Computed values

Formula  Case  Theory  Remark  Result
rutile TiO₂ with 2 Ti replaced by Al and 1 oxygen vacancy in a supercell of 12 formula units  disorder modeled by one unstressed quasirandom cell, P1 space group, ideal rutile frame with b ≥ a  LDA  not checked against measurements; the cell is polar, so this may be a frozen ferroelectric's response; undoped rutile TiO2 comes out much too soft; includes local shifts around the defects  ionic polarisation using formal charges 4.5 μC cm⁻²
clean (0001) surface of the β polymorph of Si₃N₄  band of the rock of CH3 bonded to C (mixed with the rock of CH3 bonded to N; rock of CH2 bonded to C and N; the 2nd highest in wavenumber of 4 such; 3 modes per cell) at the reacting site after the step Hf(NEtMe)4 → Hf(NEtMe)3* + NEtMe*, cell area 1.5 nm²  r²SCAN+rVV10  not checked against measurements; the product may have lower forms  integrated IR absorption intensity per cell, polarised along the surface normal 2.0 km/mol
orthorhombic cupric sulfide  structure optimized with r2SCAN, axes chosen so that c > b > a  LAK + Boltzmann transport with a constant relaxation time  the same calculation in r2SCAN missed its lab check on Hall coefficients for a constant mean free path; so anisotropic that a polycrystal's value can lie far from the mean  ordinary RH at 295 K (H ∥ a, low-field limit, negative if electron-like) 3.48 ×10⁻¹⁰ m³/C; ordinary low-field Hall coefficient RH for B ∥ b at 295 K (negative for electrons) 4.40 ×10⁻¹⁰ m³/C; ordinary Hall resistivity per unit field ρH/B at 295 K for weak B along c (negative for electron-like conduction) 6.59 ×10⁻¹⁰ m³/C; direction-averaged ordinary low-field Hall coefficient RH at 295 K (negative for electrons) 4.82 ×10⁻¹⁰ m³/C
isolated Fe⁰–Hg⁰ atom pair  lowest electronic state obtained, classical binary collision, repulsive part of the potential only, energy in the centre-of-mass frame  scalar-relativistic r²SCAN  not checked against measurements  σMT(E = 100 eV) 4.62 Å²; σMT(E = 300 eV) 2.88 Å²; σMT(E = 1000 eV) 1.62 Å²; σMT(E = 3000 eV) 0.901 Å²